First-principles data

Calculations on NiCo$_2$AsO$_6$ in R3 with r2SCAN+U yield a number of electrons in occupied 4p states per As atom of 1.1, an occupied As 4p band center relative to the valence band maximum of -6.24 eV, a number of electrons in occupied 2p states per O atom of 5.1 and an occupied O 2p band center relative to the valence band maximum of -3.64 eV. Calculations on Ba$_5$Pd$_2$Au in I4/mcm with r²SCAN yield a number of electrons in occupied 5p states per Ba atom of 6.0, a DOS-weighted average of E − E$_F$ over occupied Ba 5p states of -14.41 eV, a number of electrons in occupied 4d states per Pd atom of 9.7, a DOS-weighted average of E − E$_F$ over occupied Pd 4d states of -2.86 eV, a number of electrons in occupied 5d states per Au atom of 9.9 and a DOS-weighted average of E − E$_F$ over occupied Au 5d states of -4.34 eV. Calculations on BaW$_2$O$_6$ in C2/m with r2SCAN+U yield a number of electrons in occupied 5p states per Ba atom of 5.9, an occupied Ba 5p band center relative to the valence band maximum of -12.05 eV, a number of electrons in occupied 5d states per W atom of 3.2, an occupied W 5d band center relative to the valence band maximum of -4.93 eV, a number of electrons in occupied 2p states per O atom of 4.9 and an occupied O 2p band center relative to the valence band maximum of -4.23 eV. With r2SCAN+U, we obtain for PuVF$_6$ in C2/m a number of electrons in occupied 2p states per F atom of 5.5 and an occupied F 2p band center relative to the valence band maximum of -5.38 eV. With r2SCAN+rVV10, we obtain for K3TlPu2S6 in C2/m a number of electrons in occupied 5f states per Pu atom of 5.0, an occupied Pu 5f band center relative to the valence band maximum of -1.61 eV, a number of electrons in occupied 3p states per S atom of 4.7 and an occupied S 3p band center relative to the valence band maximum of -2.12 eV. Calculations on VFe$_4$Sn in F$\bar{4}$3m with r²SCAN yield a number of electrons in occupied 5p states per Sn atom of 3.4 and a DOS-weighted average of E − E$_F$ over occupied Sn 5p states of -3.96 eV. Calculations on LiAgBr$_2$ in P3m1 with r2SCAN+rVV10 yield a number of electrons in occupied 4d states per Ag atom of 9.9, an occupied Ag 4d band center relative to the valence band maximum of -2.15 eV, a number of electrons in occupied 4p states per Br atom of 5.6 and an occupied Br 4p band center relative to the valence band maximum of -2.59 eV. Calculations on Ca$_3$YZr$_2$As$_6$ in C2/m with r²SCAN yield a number of electrons in occupied 4d states per Y atom of 2.0, a number of electrons in occupied 4d states per Zr atom of 2.7, a number of electrons in occupied 4s states per As atom of 1.7, a DOS-weighted average of E − E$_F$ over occupied As 4s states of -9.92 eV, a number of electrons in occupied 4p states per As atom of 4.2 and a DOS-weighted average of E − E$_F$ over occupied As 4p states of -1.80 eV. With r²SCAN, we obtain for ScZrZn3 in Cmcm a number of electrons in occupied 3d states per Sc atom of 2.1, a DOS-weighted average of E − E$_F$ over occupied Sc 3d states of -1.33 eV, a number of electrons in occupied 4d states per Zr atom of 3.6, a DOS-weighted average of E − E$_F$ over occupied Zr 4d states of -1.62 eV, a number of electrons in occupied 3d states per Zn atom of 9.9 and a DOS-weighted average of E − E$_F$ over occupied Zn 3d states of -7.20 eV. With r²SCAN, we obtain for TiO2 in Pnma a number of electrons in occupied 3d states per Ti atom of 2.0, an occupied Ti 3d band center relative to the valence band maximum of -2.74 eV, a number of electrons in occupied 2p states per O atom of 4.9 and an occupied O 2p band center relative to the valence band maximum of -1.96 eV. Calculations on La$_3$YCo in C2/m with r²SCAN yield a number of electrons in occupied 5d states per La atom of 2.4, a DOS-weighted average of E − E$_F$ over occupied La 5d states of -1.29 eV, a number of electrons in occupied 4f states per La atom of 0.2, a DOS-weighted average of E − E$_F$ over occupied La 4f states of -1.23 eV, a number of electrons in occupied 4d states per Y atom of 1.7 and a DOS-weighted average of E − E$_F$ over occupied Y 4d states of -1.21 eV. With r²SCAN, we obtain for InGaSn$_6$ in P4/mmm a number of electrons in occupied 5s states per In atom of 1.4, a DOS-weighted average of E − E$_F$ over occupied In 5s states of -4.46 eV, a number of electrons in occupied 5p states per In atom of 1.7, a DOS-weighted average of E − E$_F$ over occupied In 5p states of -4.30 eV, a number of electrons in occupied 4s states per Ga atom of 1.6 and a DOS-weighted average of E − E$_F$ over occupied Ga 4s states of -4.95 eV.